Calculated properties

| Compound | Symmetry | System | Functional | Remark | Result |
|---|---|---|---|---|---|
| alpha-Al2O3 | R-3c | Mg on Al's site next to a vacancy of O, in its lowest form at each charge | HSE06 | the supercell may bias an open shell's anisotropy; not checked against measurements | slope of the formation energy with tensile biaxial strain in the (001) plane (charge 0) -97 meV/%; slope of the formation energy with tensile strain under uniaxial stress along [100] (charge 0, minimum over orientations) -55 meV/%; slope of the formation energy with tensile strain under uniaxial stress along [100] (charge 0, maximum over orientations) -10 meV/% |
| alpha-quartz SiO2 | #154 | interstitial oxygen, minimum-energy configuration at every charge state | DD-r²SCAN | the supercell may bias an open shell's anisotropy; not checked against measurements | slope of the formation energy with tensile biaxial strain in the (001) plane (charge -1, Fermi level at the valence band top) -31 meV/%; slope of the formation energy with tensile strain under uniaxial stress along [100] (charge -1, Fermi level at the valence band top, minimum over orientations) -39 meV/%; slope of the formation energy with tensile strain under uniaxial stress along [100] (charge -1, Fermi level at the valence band top, maximum over orientations) 13 meV/% |
| InGaZnO4 | #10 | missing oxygen atom next to a missing indium atom, ordered cations, ground-state configuration in each charge state | DD-r²SCAN | the supercell may bias an open shell's anisotropy; not checked against measurements | slope of the formation energy with tensile biaxial strain in the (001) plane (charge 0) 60 meV/%; slope of the formation energy with tensile strain under uniaxial stress along [100] (charge 0) 60 meV/% |
| bixbyite In2O3 | #206 | vanadium substitutional on indium, minimum-energy configuration at every charge state | HSE06 | the supercell may bias an open shell's anisotropy; not checked against measurements | slope of the formation energy with tensile biaxial strain in the (001) plane (charge 0, minimum over orientations) 74 meV/%; slope of the formation energy with tensile biaxial strain in the (001) plane (charge 0, maximum over orientations) 79 meV/%; slope of the formation energy with tensile strain under uniaxial stress along [110] (charge 0, minimum over orientations) 24 meV/%; slope of the formation energy with tensile strain under uniaxial stress along [110] (charge 0, maximum over orientations) 26 meV/% |